Calculations on the gas-phase dissociative electron attachment e⁻ + B(tBu)Cl2 → B(tBu)Cl + Cl⁻ with CCSD(T)//ωB97X-D3(BJ) (remark: not checked against measurements) yield a thermochemical threshold energy at 0 K of 1.67 eV. With r2SCAN+rVV10, we obtain for a free-standing (111) film of 6 cation layers cut from polar orthorhombic (Pca21) Hf0.5Zr0.5O2 (polar axis c, Hf and Zr in alternate planes, 1×2 cell, with 2 × (OH⁻ added on the positive face and H⁺ added on the negative face) per 91 Å² cell) (remark: not checked against measurements) a mean bond length of O bound to 2 cations (at the polarization's positive face) of 2.02 Å, a mean Bader charge of O bound to 2 cations (at the polarization's positive face) of -1.28 e, a mean bond length of O bound to 3 cations (at the polarization's positive face) of 2.18 Å, a mean Bader charge of O bound to 3 cations (at the polarization's positive face) of -1.33 e, a mean bond length of O bound to 4 cations (at the polarization's positive face) of 2.19 Å and a mean Bader charge of O bound to 4 cations (at the polarization's positive face) of -1.35 e. Calculations on polar orthorhombic ZrO2 (space group 29) with a cation-site Ce fraction of 12.5% ((001) thin film under -2% biaxial strain, one quasirandom Zr28Ce4O64 supercell) with r2SCAN+rVV10 yield a density of 6.322 g/cm³ and an effective polar phonon frequency of 301 cm-1. Calculations on one CO2 molecule in Si27C18O45H54 model of organosilicate glass (SiCOH) with a methyl-to-silicon ratio of 2:3 (saddle point at a single cell's diffusion bottleneck, whose center is 1.99 Å from the closest atom of the guest-free glass, closest contact d(O–H) = 2.29 Å) with r2SCAN+rVV10 (remark: the glass is a bond-switching model; one of the path's saddles is unconfirmed, so the barrier may be too low; a lower path may be missing) yield a Bader charge of the molecule of -0.03 e, a longest bond length in the molecule of 1.169 Å, a largest displacement of an atom of the glass of 1.23 Å and a strain energy of the glass of 0.20 eV. With one-shot HSE06 on r2SCAN+rVV10 orbitals and geometries, we obtain for an isolated ZrO2(111) slab of 5 cation planes built from the cubic P-43m phase (at -6% biaxial strain, bare, held to its symmetry) (remark: not checked against measurements; includes the effect of the field from its faces' net charge; keeps its phase only while its symmetry is held) an excess energy per surface area (mean of both faces, relative to the equally strained crystal) of 0.614 J/m² and an energy relative to the bulk monoclinic (P21/c) phase without strain of 437.6 meV per cation. Calculations on Mo(CO)6 adsorbed on a full inhibitor layer of butanal (bound by butanal → C4H8O*; 0.9 per nm²) on NH2/NH-terminated amorphous Si3N4 (4.3 NH2/nm², 4.3 NH/nm²) (1.16 nm² periodic slab model) with HSE06-D3(BJ)//r2SCAN+rVV10 (remark: not checked against measurements; one patch of a glass that a learned potential made; the slab has a lower form) yield a molecular adsorption energy (negative if bound) of -0.69 eV. With r2SCAN+rVV10, we obtain for the reaction HfCp(NMe2)3 → C11H22HfN3* + H* (by C-H scission; HfCp(NMe2)3 = (cyclopentadienyl)tris(dimethylamido)hafnium) at a full inhibitor layer of butanethiol (bound by BuSH → C4H9S* + ½ H2; 6.1 per nm²), less one molecule per cell, on bare Cu(111) (1.48 nm² cell) (remark: a surface atom is drawn up, over an unknown barrier; an unconfirmed saddle) a Bader charge of the reacting Cu atom at the transition state of 0.47 e, a Bader charge of the reacting C atom at the transition state of 0.55 e and a Bader charge of the reacting H atom at the transition state of -0.33 e. Calculations on silica (P3_121, trigonal) (trigonal α-quartz lattice, stretched along [10-1-1], other strains unconstrained) with RPBE (remark: the structure may change to another form before the highest stress; the indices depend on the axes' setting, which may be turned 180° about c from the usual one) yield a true tensile stress (at 27.5% tensile strain) of 41.9 GPa, a true tensile stress (at 28.9% tensile strain) of 42.0 GPa, a true tensile stress (at 30% tensile strain) of 41.7 GPa, a true tensile stress (at 31.2% tensile strain) of 41.2 GPa and a true tensile stress (at 32.5% tensile strain) of 39.5 GPa.